compound & symmetry & system & experiment & method & remark & result \\
\hline
Ba2Zn6Sn3 & P31m & neutral Zn interstitial, 33-atom cell & - & DFT-r2SCAN & - & density of states N(E) averaged over approximately E$_{F}$ ± 0.4 eV 0.217 states/eV per atom \\
uranium arsenide & Fm$\bar{3}$m & - & ordered moment 1.9 μB (NaCl type, for U, type f1 magnetic phase, neutron diffraction) & MS-PBEl & - & density of states N(E) averaged over approximately E$_{F}$ ± 0.4 eV 2.607 states/eV per atom; spin polarisation near the Fermi level 77.62 %; maximum spin magnetic moment on a single atom 2.273 μB \\
β-Nb2C & P-31m & Lu substituting for Nb, 1 in 18 & - & MVS & - & density of states N(E) averaged over approximately E$_{F}$ ± 0.4 eV 0.510 states/eV per atom \\
PdRuF$_{6}$ & R$\bar{3}$ & Fe atom occupying a Ru lattice site (FeRu), 1 out of 4 & - & DFT-r2SCAN & doubtful & density of states N(E) averaged over approximately E$_{F}$ ± 0.4 eV 0.194 states/eV per atom; spin polarisation near the Fermi level -95.32 %; total magnetization of the cell 4 μB \\
Sc$_{6}$In$_{2}$N & Fm$\bar{3}$m & neutral Sc vacancy defect (VSc), supercell of 36 atoms & - & DFT-HSE06 & - & density of states N(E) averaged over approximately E$_{F}$ ± 0.4 eV 0.700 states/eV per atom \\
Sc$_{2}$AuGa$_{3}$ & P3m1 & neutral Au vacancy defect (VAu), supercell of 36 atoms & - & DFT-r2SCAN & - & density of states N(E) averaged over approximately E$_{F}$ ± 0.4 eV 0.351 states/eV per atom \\
ordered Sc$_{2}$PSe$_{0.25}$S$_{0.75}$ & Fmm2 & - & - & HSEsol & - & density of states N(E) averaged over approximately E$_{F}$ ± 0.4 eV 0.294 states/eV per atom \\
TaRu$_{2}$RhAl$_{2}$ & P4mm & - & - & WC & - & density of states N(E) averaged over approximately E$_{F}$ ± 0.4 eV 0.573 states/eV per atom \\
Hf$_{3}$Zr$_{3}$NbN$_{8}$ & R$\bar{3}$m & neutral Hf self-interstitial ($\mathrm{Hf_{i}}$), supercell of 30 atoms & - & DFT-HSE06 & - & density of states N(E) averaged over approximately E$_{F}$ ± 0.4 eV 0.237 states/eV per atom \\
Nb3Ti5C8 & R3m & - & - & SG4 & - & density of states N(E) averaged over approximately E$_{F}$ ± 0.4 eV 0.275 states/eV per atom \\
Ti3InN2 & P63/mmc & neutral Ti vacancy (3-fold site), 48-atom cell & - & DFT-HSE06 & - & density of states N(E) averaged over approximately E$_{F}$ ± 0.4 eV 0.377 states/eV per atom \\
titanium trialuminide & C2/m & Zr atom occupying a Ti lattice site (ZrTi), 1 out of 9 & - & HISS+SOC & - & density of states N(E) averaged over approximately E$_{F}$ ± 0.4 eV 0.340 states/eV per atom \\
ordered Ba$_{1.5}$Sr$_{0.5}$Au$_{3}$ & Amm2 & - & - & DFT-r2SCAN & - & density of states N(E) averaged over approximately E$_{F}$ ± 0.4 eV 0.458 states/eV per atom; ΔH$_{mix}$ relative to Ba$_{2}$Au$_{3}$ (Cmcm) and Sr$_{2}$Au$_{3}$ (Cmcm) 18.98 meV atom⁻¹ \\
Ca2La2Ag8Si7Ge & Cm & middle pair & - & DFT-r2SCAN & - & density of states N(E) averaged over approximately E$_{F}$ ± 0.4 eV 0.267 states/eV per atom; energy of the pair relative to the two isolated defects 0.018 eV \\
Sc$_{6}$CuTe$_{2}$ & P$\bar{6}$2m & neutral Cu-on-Te antisite (CuTe), supercell of 27 atoms & - & DFT-HSE06 & - & density of states N(E) averaged over approximately E$_{F}$ ± 0.4 eV 0.833 states/eV per atom \\
Y3PdCu2 & P4/mmm & neutral Cu vacancy, 24-atom cell & - & DFT-PBEsol & - & density of states N(E) averaged over approximately E$_{F}$ ± 0.4 eV 0.803 states/eV per atom \\
Ti$_{3}$C$_{2}$O & C2/m & Mo atom occupying a Ti lattice site (MoTi) (site 1 of 2), 1 out of 18 & - & DFT-r2SCAN & - & density of states N(E) averaged over approximately E$_{F}$ ± 0.4 eV 0.322 states/eV per atom \\
VMoRu$_{6}$ & Amm2 & - & - & DFT-r2SCAN & - & density of states N(E) averaged over approximately E$_{F}$ ± 0.4 eV 1.102 states/eV per atom; ΔH$_{mix}$ relative to VRu$_{3}$ (P63/mmc) and MoRu$_{3}$ (P63/mmc) 11.93 meV atom⁻¹ \\
Pt$_{5}$TlAs & P4/mmm & neutral Tl vacancy defect (VTl), supercell of 28 atoms & - & DFT-PBEsol & - & density of states N(E) averaged over approximately E$_{F}$ ± 0.4 eV 0.505 states/eV per atom \\
NbAl$_{8}$ & C2/m & dopant pair: middle & - & DFT-r2SCAN & - & density of states N(E) averaged over approximately E$_{F}$ ± 0.4 eV 0.396 states/eV per atom \\
Os$_{2}$B$_{3}$ & P6$_{3}$/mmc & Ag atom occupying an Os lattice site (AgOs), 1 out of 16 & - & optB88-vdW & - & density of states N(E) averaged over approximately E$_{F}$ ± 0.4 eV 0.197 states/eV per atom \\
La$_{3}$CoGa$_{3}$Ge$_{2}$ & P31m & neutral Ga-on-La antisite (GaLa), supercell of 27 atoms & - & DFT-HSE06 & - & density of states N(E) averaged over approximately E$_{F}$ ± 0.4 eV 0.326 states/eV per atom; spin polarisation near the Fermi level 16.92 %; total magnetization of the cell 3.002 μB; maximum spin magnetic moment on a single atom 1.730 μB \\
Ta$_{2}$NbSe$_{3}$ & R32 & - & - & DFT-HSE06 & - & density of states N(E) averaged over approximately E$_{F}$ ± 0.4 eV 0.521 states/eV per atom \\
C15 NbCr$_{2}$ & - & Na atom occupying a Nb lattice site (NaNb), 1 out of 8 & - & DFT-r2SCAN & - & density of states N(E) averaged over approximately E$_{F}$ ± 0.4 eV 0.762 states/eV per atom \\
γ-TiAl & P4/mmm & Ag substituting for Al, 1 in 16 & - & DFT-r2SCAN & - & density of states N(E) averaged over approximately E$_{F}$ ± 0.4 eV 0.834 states/eV per atom \\
CdCu$_{5}$As$_{2}$S$_{6}$Se$_{2}$ & Pm & long dopant–dopant distance & - & r²SCAN+SOC & - & density of states N(E) averaged over approximately E$_{F}$ ± 0.4 eV 0.288 states/eV per atom \\
B2 CoGa & Pm$\bar{3}$m & Ni atom occupying a Ga lattice site (NiGa), 1 out of 16 & - & r²SCAN+SOC & - & density of states N(E) averaged over approximately E$_{F}$ ± 0.4 eV 0.583 states/eV per atom \\
ScAgZn$_{2}$ & Fm$\bar{3}$m & neutral Sc vacancy defect (VSc), supercell of 32 atoms & - & r²SCAN+SOC & - & density of states N(E) averaged over approximately E$_{F}$ ± 0.4 eV 0.414 states/eV per atom \\
Zr$_{2}$InGa$_{2}$ & P4/mbm & neutral Zr self-interstitial ($\mathrm{Zr_{i}}$), supercell of 30 atoms & - & r²SCAN+SOC & - & density of states N(E) averaged over approximately E$_{F}$ ± 0.4 eV 0.491 states/eV per atom \\
Ga$_{4}$AlN$_{2}$P$_{3}$ & R3m & Pb atom occupying a Ga lattice site (PbGa) (site 3 of 4), 1 out of 12 & - & HSE03 & - & density of states N(E) averaged over approximately E$_{F}$ ± 0.4 eV 0.149 states/eV per atom \\
Sc$_{3}$MnAl$_{3}$Si$_{2}$ & P31m & Sb atom occupying a Si lattice site (SbSi), 1 out of 6 & - & DFT-r2SCAN & not the ground state; doubtful: the cells may differ in a second way, such as a distortion that only some of them made, so their differences needn't come from the stated change & density of states N(E) averaged over approximately E$_{F}$ ± 0.4 eV 0.440 states/eV per atom; spin polarisation near the Fermi level -22.29 %; maximum spin magnetic moment on a single atom 2.521 μB \\
Ba2Au3Ga4Ge & C222 & Cd substituting for Ga (site 2 of 3), 1 in 12 & - & DFT-HSE06 & - & density of states N(E) averaged over approximately E$_{F}$ ± 0.4 eV 0.421 states/eV per atom \\